Calculated properties

bare, unpassivated (101) surface of the anatase polymorph of TiO2, surface Ti atom (bonded to 5 O, and to F of the adsorbate; 0.4 Å below the adsorbate-free surface's top heavy atom; one of 2 alike) beside reacted XeF2 (split into Xe (with no bond to the surface) and 2 × F (on Ti)), coverage 0.86 × 10¹⁴ cm⁻²
functional: r2SCAN ΔSCF on r2SCAN+rVV10 geometries
remark: its lab check passed, but had no case like this; its calibration, in a metal, may not carry over; other products may be lower; less sure, as electrons probably drifted into a level that the hole pulls down; less sure for a transition metal in a compound
Ti 2p3/2 BE (vs. E_vac of the adsorbate-free surface, one-point calibration to experiment): 463.51 eV

o-phase Hf0.5Zr0.5O2 MIM stack with TiN(111) as both electrodes, Ti atom (bonded to 1 H at 1.79 Å, 3 N at 2.06 to 2.12 Å and 1 O at 2.54 Å; bonded to the added H; in the electrode's outer plane that the polarization points away from) at interstitial H (1.8 Å into the orthorhombic Hf0.5Zr0.5O2 from the electrode's outer plane that the polarization points away from) in a stack
functional: LAK ΔSCF on r2SCAN geometries
remark: atoms' shifts narrowly missed their lab check; one small model of the interface; the stack's own moments are left out
Ti 2p3/2 XPS peak position in binding energy (EF = 0, calibrated to one measured peak): 454.65 eV
Ti 2p core-electron binding energy (CEBE) minus its mean inside the electrode without the defect: -0.33 eV

TiN(111), with a full layer of O in the places of the next N, and H on one O in three, Ti atom (in Cl3Ti; bonded to 3 Cl, and to 3 O of the surface) of the adsorbed product of the step O-H* + TiCl4 → O-TiCl3* + HCl, coverage 1.08 per nm²
functional: PBEsol ΔSCF on r2SCAN+rVV10 geometries
remark: its lab check passed, but had no case like this; an idealized termination; its calibration, in a metal, may not carry over; the product may have lower forms; less sure for a transition metal in a compound
Ti 2p3/2 core-level binding energy (CLBE, Fermi-level reference, aligned to one measured peak): 455.99 eV